## clean Ru(0001), surface Ru atom (bonded to 9 Ru, and to Al of the adsorbate; level with the adsorbate-free surface's top heavy atom; one of 2 alike) beside reacted AlHMe2 (split into CH4Al (on Ru) and CH3 (on Ru)), coverage 0.99 per nm²
r2SCAN ΔSCF on r2SCAN+rVV10 geometries results
remark: its lab check passed, but had no case like this; other products may be lower
Ru 3d5/2 BE (vs. EF, one-point calibration to experiment): 279.55 eV
EB(Ru 3d5/2) − EB(substrate Ru 3d5/2): -0.44 eV
initial-state term of ΔEB(Ru 3d5/2) relative to the substrate line: -0.40 eV
core-hole screening contribution to the Ru 3d5/2 BE shift relative to the substrate signal: -0.04 eV